Computed values

Crystal & Space group & Theory & Result \\
\hline
(1 1 0) Mn$_2$HfAl surface & Fm$\bar{3}$m, #225 & r2SCAN meta-GGA & surface formation energy 1.7 J/m^2 \\
Hf$_3$V$_2$C$_2$ & I4/mmm, #139 & r2SCAN meta-GGA & formation energy with respect to competing phases 72 meV per atom \\